DFT results

InSn4S5 (space group I4/m); r2SCAN; average volume per atom 24.2 Å³/atom
BaYZn2Ge2 (space group P63/mmc); r2SCAN; average volume per atom 23.6 Å³/atom
Sc4Rh2In5 (space group P2/m); r2SCAN; average volume per atom 21.1 Å³/atom
Zr2TiAuC (space group P4/mmm); r2SCAN; average volume per atom 17.0 Å³/atom
Ba2Hf3Se8 (space group C2/m); r²SCAN+rVV10; average volume per atom 30.3 Å³/atom
NaEuGa4 (space group P-6m2); r2SCAN; average volume per atom 20.8 Å³/atom
Y3ZnN (space group Pnma); r2SCAN; average volume per atom 21.3 Å³/atom
RbUPuO6 (space group C2/m); r2SCAN; average volume per atom 19.2 Å³/atom
HfPd14Al (space group P4/mmm); r2SCAN; average volume per atom 15.1 Å³/atom
Co5Ga (space group Cmmm); r2SCAN; average volume per atom 11.3 Å³/atom
HfZr3C3N (space group R3m); r2SCAN; average volume per atom 12.7 Å³/atom
NaZnSbSe3 (space group P21/m); r²SCAN+rVV10; average volume per atom 26.5 Å³/atom